First-principles data

* InSbSTe₂, 2D sheet: PET-OMat-S (machine-learned potential) energy of formation -0.24 eV/atom
* SiGe in R-3m: HSE03 calculated smallest direct gap 1.301 eV